First-principles data

* 6-cation-layer rutile (P42/mnm) TiO2(101) slab in vacuum, 2×1 cell, with 1 × (O replaced by 2 F) on each face per 50 Å² cell: r2SCAN+rVV10 (remark: not checked against measurements; these methods wrongly put other TiO2 phases below rutile) energy relative to the bulk rutile (P42/mnm) phase and free HF and H2O at 0 K 198.0 meV per cation